Calculated properties

DFT (PBEsol) run on iridium (space group Fm-3m), adsorbed H* on the (111) facet, H in a mid-terrace fcc site on unreconstructed vicinal (332), coordinated to 3 terrace Ir, close-packed B-type steps (triangular microfacet), terrace width 12.5 Å, one H per 8.1 Å of step finished: Δz above the unrelaxed top layer of the terrace = 0.98 angstrom, minimum H-Ir distance = 1.90 angstrom